Crystal; Space group; System; Theory; DOS near EF (about ±0.2 eV) [states/eV per atom]
TaNb; No. 221; (110) facet, film thickness 11.6 Å; WC; 1.338